Computed values

| compound | space group | case | functional | remark | result |
|---|---|---|---|---|---|
| 2H-WSe2 | P63/mmc | vacancy of W next to a vacancy of W | r2SCAN meta-GGA | v_W–v_W(-3) may not be converged | binding energy (positive if they attract) (v_W(-2) + v_W(-1) → v_W–v_W(-3)) 1.32 eV |
| YCd4O10B3 | Cm | (010) surface, O termination above B, from the bulk band edges | HSE06 hybrid DFT | - | ionization potential 9.32 eV |
| MgGeN2 | I-42d | Ni on Mg's site, in equilibrium with the phases into which the crystal would decompose | r2SCAN with HSE06 band edges | - | formation energy with Fermi level at valence band top (charge +2) 1.36 eV; formation energy with Fermi level at valence band top (charge +1) 1.40 eV; formation energy with Fermi level at valence band top (charge 0) 2.69 eV; formation energy with Fermi level at valence band top (charge -1) 6.07 eV; formation energy with Fermi level at valence band top (charge -2) 11.02 eV |
| HfZrO4 | P21 | O migration by the vacancy mechanism, charge: -2, path: the easiest | r2SCAN on a learned potential's paths | - | migration barrier 0.68 eV |
| ZrSnTe (zirconium tin telluride) | P4/nmm | (001) surface, Te termination above Zr | r2SCAN meta-GGA | - | work function 4.71 eV |
| TaCoGe (tantalum cobalt germanide) | Pnma | (001) surface, Co termination above Ge | r2SCAN meta-GGA | - | work function 4.54 eV |
| Sr9Cu2Zn4O14 (strontium copper zinc oxide) | C2/m | (001) surface, Zn termination above O | r2SCAN meta-GGA | - | surface energy 0.92 J/m2 |
| ZnCr3(SO4)6 | R3 | (0001) surface, ending in Cr over 3 O and, on the other side, ending in Zn over 3 O | r2SCAN meta-GGA | - | mean surface energy 0.83 J/m²; mean tensile surface stress averaged over directions -0.4 N/m |
| SrMnRuAs2 (strontium manganese ruthenium arsenide) | I-4m2 | (103) surface, half a layer of Mn termination above As | r2SCAN meta-GGA | - | work function 3.57 eV |
| Bi2TbO4Br | P4/mmm | bismuth-on-terbium antisite defect | r2SCAN with HSE06 band edges | further charges may be stable | unpaired electrons outside 4f shells (charge +2) 0.00; unpaired electrons outside 4f shells (charge +1) 1; unpaired electrons outside 4f shells (charge 0) 0.00 |
| Li2AlO(BO3) | P21/c | (001) surface, ending in O over B | r2SCAN meta-GGA | - | filled surface states above valence top 0.64 eV; empty surface states below conduction bottom 0.47 eV; tensile surface stress averaged over directions -0.2 N/m |
| MgSr2Ge2O7 | P-42_1m | aluminum-on-magnesium substitution, in the growth that favours it most | r2SCAN with HSE06 band edges | - | formation energy with Fermi level in mid gap -1.25 eV |